Computed values

With SevenNet-0 (machine-learned potential), we obtain for Hg3ZnS4 (#160) a formation energy of -0.27 eV/atom.
With DFT (LDA), we obtain for In3GaBNP4 (Cm) (remark: doubtful: it includes the strain energy of another functional's geometry) a formation energy of -0.15 eV/atom.
Calculations on SrMn2F6 (#162) with DFT-r2SCAN yield a formation energy of -3.31 eV/atom.
Calculations on Au2ZnGa2 (#164) with MS0 yield a formation energy of -0.27 eV/atom.
Calculations on Mg2CdZn2Se5 (I-4m2) with PET-OMAD-S (machine-learned potential) yield a formation energy of -0.86 eV/atom.
Calculations on LaNiIn2Si (#44) with DFT-HSE06 yield a formation energy of -0.44 eV/atom.
Calculations on Sc2Se (#164) with DFT (LDA) (remark: doubtful: it includes the strain energy of another functional's geometry) yield a formation energy of -1.06 eV/atom.
Calculations on TiNbSe4 (P-3m1) with DFT-r2SCAN (remark: doubtful: it includes the strain energy of another functional's geometry) yield a formation energy of -1.13 eV/atom.